Calculated properties

| Formula | System | Functional | Remark | Quadrupole coupling constant C_Q of ¹¹⁵In [MHz] |
|---|---|---|---|---|
| low-density non-crystalline InGaZnO₄ (mass density 4.75 g/cm³) | In atom (bonded to 5 O; 3.60 Å from the defect) at an O vacancy (charge 0; the missing O was bonded to 2 Ga and 1 Zn; nearest metals Ga at 2.1 Å, Ga at 2.4 Å, Zn at 2.6 Å, In at 3.6 Å and In at 3.6 Å) | LAK on r2SCAN geometries | such values missed their lab check, which had only other elements; a learned potential made the glass | 280 |